We ran PBE0-D3(BJ) on r²SCAN+rVV10 geometries on the reaction Ge-Se + H2O → Ge-OH + H-Se of one molecule with one Ge-Se bond in non-crystalline GeSe2 (representative scissile bond of 2.36 Å, attacked Ge center 4-fold coordinated by Se, departing Se 2-fold by Ge with a bond angle of 95°) (remark: not checked against measurements; a learned potential made the glass) and found that its energy of the molecule beside the bond before it reacts (relative to the free gas and the empty glass) is -0.40 eV.
When the reaction Si-O + CH3OH → Si-OCH3 + H-O of one molecule with one Si-O bond in borophosphosilicate glass with three B and two P to 14 Si (modelled as Si28B6P4O75) (at one 1.62 Å bond picked as typical, with the attacked Si bonded to 4 O, and the leaving O to 2 Si at an angle of 143° to the bond) is calculated with rev-vdW-DF2 on r²SCAN+rVV10 geometries (remark: not checked against measurements; the glass is a bond-switching model), the energy of the molecule beside the bond before it reacts (relative to the free gas and the empty glass) is 0.22 eV.